Crystal; Space group; System; Method; Remark; Result; observed
Cu2ZnSiTeSe3; P1; -; r2SCAN+rVV10; -; cell volume per atom 22.1 Å³ per atom; -
layered perovskite K2La2Ti3O10; -; -; TASK; -; computed min. direct gap minus Eg (TASK mGGA) 0.13 eV; -
PbIn2S4; Pnma; (001) surface; r2SCAN+rVV10; -; surface energy 0.59 J m-2; -
(131) V2Mn3Ga surface; Cmmm; -; r2SCAN; -; vacuum work function 4.57 eV; -
Fe5B2; Cmmm; -; r2SCAN; -; "modulus of rigidity 123 GPa; modulus of elasticity 309 GPa"; -
ThOS; P4/nmm; -; r2SCAN; -; "modulus of rigidity 68 GPa; modulus of elasticity 177 GPa"; -
Mg3HgTe4; P-43m; -; HSE06; -; computed band gap 1.95 eV; -
La3As2Te; P-3m1; -; r2SCAN; -; cell volume per atom 31.2 Å³ per atom; -
Cu2Ga2Te3Se; C2; -; r2SCAN; -; highest principal lattice thermal conductivity (LTC) at 300 K from an r2SCAN phonon BTE calculation 9.35 W/mK; -
Bi2(SeO3)2(SeO4); C2/c; -; HSE06; -; computed band gap 4.98 eV; -
YNiGe2; Cmcm; -; r2SCAN; -; formation energy -0.74 eV atom⁻¹; -
(051) Cu2CdIn2Se5 surface; C222_1; -; r2SCAN; -; surface energy 0.43 J m-2; -
HgSn2Bi2; I4/mmm; -; r2SCAN+rVV10, from the Fermi surface; -; direction-averaged plasma frequency 4.15 eV; -
α-BaZr(PO4)2; C2/m; -; r2SCAN+rVV10; -; "volumetric mass density 3.94 g/cm^3; decomposition energy (negative if stable) -11 meV per atom; cohesive energy of the solid 6.29 eV atom⁻¹"; -
rutile RuO2; -; gap: HSE06; an index that was given by hand; with an index that was given by hand; "mask-induced best-focus difference between two pitches 18.0 nm; film thickness required to reach an optical density of 3 at 193 nm 89 nm; dense-line contrast of the mask 95.1 %; n_film(193 nm) 0.75; k (film, λ = 193 nm) 1.29"; -
PbCd2O4; Pbam; -; r2SCAN; -; formation energy -1.18 eV atom⁻¹; -
Ca2Ge3O8; C2/m; temperature: 300; HSE06; -; "κph at 300 K along the most thermally conductive direction, from the BTE at the HSE06 level 9.84 W/mK; direction-averaged LTC in the isotopically pure limit at 300 K (phonon BTE at the HSE06 level) 7.60 W/mK; HSE06-BTE ratio of four-phonon to total scattering for heat-conducting modes at T = 300 K 5.9 %; phonon mean-free-path at a normalised accumulated thermal conductivity of 0.5 at 300 K (Peierls–Boltzmann equation, HSE06) 42.6 nm; aa component of the lattice thermal conductivity tensor at 300 K (phonon Boltzmann equation, DFT-HSE06) 7.28 W/mK; lattice contribution to the thermal conductivity along b at 300 K (Boltzmann transport, HSE06 hybrid functional) 6.19 W/mK"; -
(01-11) BaCu2SnSe4 surface; P3_121; -; r2SCAN; -; surface energy 0.45 J m-2; -
face-centered cubic Pt; -; -; r2SCAN+rVV10; -; "volumetric mass density 21.43 g/cm^3; decomposition energy (negative if stable) 1 meV per atom; cohesive energy of the solid 6.12 eV atom⁻¹"; density = 21.5 g/cm³ (native platinum), cohesive energy = 565.7 kJ/mol (heat of sublimation)
La5As4S; I4/m; spin-orbit: if heavy; r2SCAN; -; electrical resistivity of a square nanowire 8 nm wide at 300 K (r2SCAN, with any SOC correction) 56.7 μΩ-cm; -
(20-1) AgGaTeSe surface; Cc; -; r2SCAN; -; surface energy 0.30 J m-2; -
Ca3Co4Ge4; I-43m; -; r2SCAN; -; formation energy -0.44 eV atom⁻¹; -
Ti2Ta3B6; Cmmm; -; G0W0 from r2SCAN; -; "hot-electron lifetime at 2 eV (G0W0) 13.1 fs; single-shot GW inelastic MFP of excited electrons at 2 eV 6.4 nm; single-shot GW inelastic MFP of excited electrons at 5 eV 1.0 nm; G0W0 quasiparticle lifetime of holes 2 eV below the Fermi level 11.0 fs; hot-hole inelastic mean free path λh at 2 eV from one-shot GW 3.4 nm"; -
TaPd5; Cmmm; -; r2SCAN; -; cell volume per atom 15.2 Å³ per atom; -
SrHfP2; I-42d; bands: hse06, direction: fastest, kelvin: 300, field: 100, length: 50; ensemble Monte Carlo (on r2SCAN's valleys corrected by HSE06); with imaginary phonons left out; electron drift mobility in the field direction from Monte Carlo simulation 34 cm2/V·s; -
Ti2MoB6; P6/mmm; spin-orbit: if heavy; phonons alone in r2SCAN, at 300 K; -; "r2SCAN electron-phonon resistivity at 300 K, SOC-corrected where applicable 12.32 μΩ-cm; r2SCAN electron mean free path at 300 K, including any spin-orbit correction 10.6 nm"; -
GePSe; Pnna; -; HSE06+D3; -; net magnetization 0.00 μ_B/atom; -
Ti5VFe4; P4/mmm; -; r2SCAN; -; net magnetization 0.00 μ_B/atom; -
CaSc3AsSe3; Pm-3m; -; r2SCAN, from the Fermi surface; -; direction-averaged plasma frequency 4.17 eV; -
(201) PbO2 surface; Pnma; -; r2SCAN; -; surface energy 0.62 J m-2; -
(100) gamma-MgAgSb surface; -; -; r2SCAN; -; surface energy 0.65 J m-2; -
Mg4Te3Se; Pmn21; -; r2SCAN; -; bulk modulus K 40 GPa; -